Simulation summary

| Compound | Symmetry | Functional | Distance to the next valence band [eV] |
|---|---|---|---|
| Sr2ScHO3 | P4/nmm, No. 129 | r²SCAN | 0.29 |